Simulation summary

a-InGaZnO (In:Ga:Zn = 2:3:1), O atom (bonded to 1 In and 2 Ga; 3.42 Å from the defect) at interstitial H (charge +1; as a hydroxyl; nearest metals Ga at 2.5 Å, Ga at 2.6 Å, Ga at 2.6 Å, Zn at 2.7 Å and In at 2.8 Å) by DFT (r2SCAN) (remark: such values missed their lab check; a learned potential made the glass) => ¹⁷O C_Q 4.48 MHz, electric-field-gradient (EFG) asymmetry η 0.57
a-InGaZnO (In:Ga:Zn = 3:1:1), O atom (bonded to 1 In, 1 Ga and 1 Zn at 1.87 to 2.03 Å), pristine structure from quench run 8 by r2SCAN with semicore states (remark: such values missed their lab check; a learned potential made the glass) => ¹⁷O C_Q 4.69 MHz
amorphous oxide of In and Ga in the atomic ratio 1:5, O atom (bonded to 2 Ga at 1.81 to 1.83 Å) (the lower in coupling of 2 such), pristine structure from quench run 6 by LAK on r2SCAN geometries (remark: such values missed their lab check; a learned potential made the glass; the sign means little, as η is near 1) => ¹⁷O C_Q -4.43 MHz
a-InGaZnO (In:Ga:Zn = 1:4:1), O atom (bonded to 2 Ga and 1 Zn; 3.50 Å from the defect) at interstitial H (charge -1; as H on metal; nearest metals Ga at 1.6 Å, Zn at 2.4 Å, Ga at 2.8 Å, Zn at 2.9 Å and Ga at 3.0 Å) by HSE06 on r2SCAN geometries (remark: such values missed their lab check; a learned potential made the glass; usually not the lowest form at this charge) => ¹⁷O C_Q 5.78 MHz